Calculated properties

We ran Boltzmann equation in PET-MAD, on a structure that the potential relaxed and DFT didn't on orthorhombic BaBi2Ca3Te (#19) (temperature: 300) and found that its MLIP-BTE ⟨κ_lat⟩ at 300 K is 0.65 W/m-K, its κL along the highest-κL direction (BTE, MLIP, 300 K) is 0.73 W/m-K, its smallest eigenvalue of κ_lat (ML potential, phonon BTE, T = 300 K) is 0.59 W/m-K, its MLIP-based Boltzmann-transport lattice thermal conductivity anisotropy (highest/lowest direction) at 300 K is 1.24, its average isotopically pure lattice thermal conductivity at 300 K (BTE, machine-learning potential) is 0.65 W/m-K and its mean ratio of phonon linewidth to phonon frequency at 300 K from the Boltzmann equation with MLIP force constants is 3.1 %.
We ran r2SCAN+rVV10 on tetragonal potassium hexachlorotitanate(IV) (#87) and found that its formation energy is -2.15 eV atom⁻¹. In the lab, K2TiCl6 (Fm-3m) shows a formation enthalpy of -1747 kJ/mol.
When cubic AlNaO4Si (#198) is calculated with HSE06, on the structure from r2SCAN+rVV10, the ε∞ (HSE06) is 2.18.
We ran r2SCAN+rVV10 on LiSrAlP2 (P3m1) and found that its magnetization M is 0.00 μB/atom.